First-principles data

Compound & System & Theory & Remark & Result \\
\hline
bare monoclinic ZrO2(001) & ordered monolayer of the sulfonic acid C8H18O3S (R-SO3H → RSO3* + H*, R = octyl, H* on a surface anion), 2.48 molecules per nm², 2 per cell & r²SCAN+rVV10 on rev-vdW-DF2 geometries & this kind of calculation missed its lab check; such changes were mostly too negative; the surface may rebuild to a lower form; includes a rearrangement of the surface & surface-dipole contribution to the work function change on coating (vacuum-level step, no band bending) -1.02 eV \\
bare Ta(110) & ordered monolayer of the alkyne C14H26 (R-C≡CH → RCC* + ½ H2, R = dodecyl), 4.35 molecules per nm², 1 per cell & optB88-vdW on rev-vdW-DF2 geometries & this kind of calculation missed its lab check; such changes were mostly too negative; noisy by about 0.05 eV & work function change upon coating -0.89 eV \\
bare Pt(111) surface & ordered monolayer of the alcohol C18H38O (R-OH → RO* + ½ H2, R = octadecyl), 4.28 molecules per nm², 2 per cell & rev-vdW-DF2 & this kind of calculation missed its lab check; such changes were mostly too negative & work function change upon coating -1.11 eV \\
bare Ag(111) & ordered monolayer of the phosphonic acid C11H25O4P (R-PO(OH)2 → RPO3H* + ½ H2, R = 11-hydroxyundecyl), 3.47 molecules per nm², 1 per cell & BEEF-vdW on rev-vdW-DF2 geometries & this kind of calculation missed its lab check; such changes were mostly too negative & work function change upon coating 0.09 eV \\
adsorbate-free RuAl(110) & ordered monolayer of the alcohol C8H18O (R-OH → RO* + ½ H2, R = octyl), 3.99 molecules per nm², 1 per cell & optB88-vdW on rev-vdW-DF2 geometries & this kind of calculation missed its lab check; r2SCAN+rVV10's magnetism here may be an artefact; such changes were mostly too negative; noisy by about 0.05 eV & work function change upon coating -1.91 eV \\
bare Ni(111) surface & ordered monolayer of the thiol C12H23F3S (R-SH → RS* + ½ H2, R = 12,12,12-trifluorododecyl), 3.85 molecules per nm², 1 per cell & rev-vdW-DF2 & this kind of calculation missed its lab check; such changes were mostly too negative & work function change upon coating -0.01 eV \\
adsorbate-free AlN(10-10) & ordered monolayer of the carboxylic acid C12H24O2 (R-COOH → RCOO* + H*, R = undecyl, H* on a surface anion), 4.32 molecules per nm², 2 per cell & optB88-vdW on rev-vdW-DF2 geometries & this kind of calculation missed its lab check; such changes were mostly too negative & surface-dipole contribution to the work function change on coating (vacuum-level step, no band bending) -0.57 eV \\
bare tetragonal SrTiO3(001), SrO-ended & ordered monolayer of the amine C18H39N (R-NH2 → RNH2*, R = octadecyl), 3.3 molecules per nm², 1 per cell & BEEF-vdW on rev-vdW-DF2 geometries & this kind of calculation missed its lab check; such changes were mostly too negative & surface-dipole contribution to the work function change on coating (vacuum-level step, no band bending) 0.18 eV \\
bare Al(111) & ordered monolayer of the carboxylic acid C11H5F17O2 (R-COOH → RCOO* + ½ H2, R = 1H,1H,2H,2H-perfluorodecyl), 2.9 molecules per nm², 1 per cell & optB88-vdW on rev-vdW-DF2 geometries & this kind of calculation missed its lab check; such changes were mostly too negative; noisy by about 0.05 eV; a thicker slab binds a little more weakly & work function change upon coating 0.34 eV \\
bare Ir(111) & ordered monolayer of the sulfonic acid C12H26O3S (R-SO3H → RSO3* + ½ H2, R = dodecyl), 3.93 molecules per nm², 1 per cell & r²SCAN+rVV10 on rev-vdW-DF2 geometries & this kind of calculation missed its lab check; such changes were mostly too negative & work function change upon coating -0.37 eV \\
bare TiO2(110) in the rutile structure & ordered monolayer of the thiol C10H5F17S (R-SH → RS* + H*, R = 1H,1H,2H,2H-perfluorodecyl, H* on a surface anion), 3.49 molecules per nm², 2 per cell & rev-vdW-DF2 & this kind of calculation missed its lab check; sensitive to the slab's thickness; such changes were mostly too negative; protons moved, so the layer isn't quite the equation's product & surface-dipole contribution to the work function change on coating (vacuum-level step, no band bending) 0.18 eV \\
bare Cu(100) surface & ordered monolayer of the carboxylic acid C8H8O2 (R-COOH → RCOO* + ½ H2, R = benzyl), 3.94 molecules per nm², 2 per cell & r²SCAN+rVV10 on rev-vdW-DF2 geometries & this kind of calculation missed its lab check; such changes were mostly too negative & work function change upon coating -0.67 eV \\